We ran rev-vdW-DF2 on a 2D sheet of monoclinic S1 Sb4 Se3 Te2 (Cm) (N = 2 layers) (remark: doubtful) and found that its E_vac − E_VBM is 5.86 eV. We ran PBE0 on In substituting for Zn in BaZnSbF (P4/nmm) (1 in 8) (remark: doubtful) and found that its total magnetic moment per cell is 1 μ_B. We ran PBEsol+D3(BJ) on Se substituting for Te in trigonal Te (P3121) (1 in 27) (remark: doubtful: it includes the strain energy of another functional's geometry) and found that its substitution energy E_sub is -0.04 eV. When rutile HfO2 (P42/mnm) is calculated with DFT-PBE, the a is 4.859 Å, the lattice parameter c is 3.224 Å, the mass per unit volume is 9.181 g cm⁻³, the mean nearest-neighbour distance is 2.095 Å and the average distance from Hf to its 6 nearest neighbors is 2.096 Å. Measurements on HfO2 (phase not stated) find a density of 10.2 g/cm³. We ran DFT (r2SCAN) on orthorhombic Mo3 N2 Ti1 (Imm2) and found that its atomic volume is 11.9 Å3/atom. When tetragonal C1 Mn7 N1 V1 (P4/mmm) is calculated with MACE-MPA-0 (machine-learned potential), the elastic stiffness constant C44 is 71.80 GPa, the highest Gamma-point phonon wavenumber of the calculated cell is 634.9 1/cm and the mixing energy relative to VMn7N2 and VMn7C2 in the P4/mmm structure is 18.19 meV atom⁻¹. When P_Te in rhombohedral Ge1 S1 Sn1 Te1 (R3m) (sublattice concentration 1/7) is calculated with DFT-PBEsol, the substitution energy E_sub is 0.74 eV. When a (111) slab of body-centered cubic molybdenum (d_slab = 4.5 Å) is calculated with BLYP, the specific surface energy is 2.39 J/m². Experiment gives Mo (Im-3m) a mean surface energy of 1.96 J/m² (at melting point). When P_S (site 2 of 3) in orthorhombic Nb1 S3 Se1 W1 (Pmm2) (dopant: P, 16.7%) is calculated with PBE+D3(BJ), the a is 3.260 Å, the cell parameter along the b axis is 12.02 Å, the lattice parameter c is 5.676 Å, the average bond length at the dopant site (3 nearest neighbors) is 2.439 Å and the relative change in mean atomic volume is -0.684 %. When B_C (site 2 of 2) in monoclinic C1 Ge2 Si3 (Cm) (dopant: B, 25%) is calculated with DFT (LDA), the mean density of states in a window of roughly ±0.4 eV centred on EF is 0.115 states/eV per atom. We ran DFT-PBE on neutral V_Sn (site 1 of 6) in orthorhombic Ge1 O8 Sn3 (Pmm2) (24-site supercell) and found that its total magnetic moment per cell is 3.993 μ_B and its largest single-site spin moment (m_max) is 0.583 μ_B. When a 2D sheet of hexagonal gallium(II) telluride (P63/mmc) (1 layer thick) is calculated with r²SCAN+D3(BJ), the E_vac − E_VBM is 5.52 eV. Experiment gives GaTe (C2/m) an ionisation energy of 4.95 eV. When a (11-20) slab of α-lithium gallium oxide (R-3m) (d_slab = 7.3 Å) is calculated with DFT-PBE, the conduction band minimum below the vacuum level is 3.36 eV. We ran DFT-PBE on a (10-10) slab of hexagonal La1 Ni1 Zn1 (P-62m) (d_slab = 12.3 Å) (remark: doubtful: it includes the strain energy of another functional's geometry) and found that its specific surface energy is 1.39 J/m². We ran DFT-PBEsol on a slab model of the (110) surface of indium(III) arsenide (around 9 angstroms thick, outermost arsenic swapped out for phosphorus) and found that its E_vac − E_VBM is 5.12 eV. We ran DFT-PBEsol on Be2CdZnTe3Se (Cm) and found that its atomic volume is 24.7 Å3/atom.